DFT results

## BaI2 (space group Fm-3m, no. 225)
r2SCAN+rVV10 results
magnetization M: 0.00 μB/atom

## NaRh6Si3B (space group P-6m2)
DFT-r2SCAN results
magnetization M: 0.00 μB/atom

## SrIn2O4 (space group Pnma, no. 62)
r2SCANh results
magnetization M: 0.00 μB/atom

## TcP3 (space group P21/m)
DFT-r2SCAN results
magnetization M: 0.00 μB/atom

## SrMnCr2S6 (space group C2/m)
DFT-PBE results
magnetization M: 0.00 μB/atom

## Ta2Ni3Ge (space group P63/mmc)
DFT-r2SCAN results
magnetization M: 0.50 μB/atom

## Sc2Ti5B6N4 (space group R-3m, no. 166)
DFT-PBE results
magnetization M: 0.00 μB/atom

## CsRbAgF6 (space group Cm, no. 8)
DFT-r2SCAN results
remark: the magnetic order is undecided
magnetization M: 0.00 μB/atom

## Cs2NaCu3F12 (space group C2, no. 5)
DFT-r2SCAN results
magnetization M: 0.00 μB/atom

## Ni6As (space group P63/m, no. 176)
DFT-PBE results
magnetization M: 0.00 μB/atom

## Cs2ThF6 (space group Fm-3m, no. 225)
DFT-r2SCAN results
magnetization M: 0.00 μB/atom

## Rb2LiFeAs2 (space group P-4m2, no. 115)
r2SCAN+rVV10 results
magnetization M: 0.00 μB/atom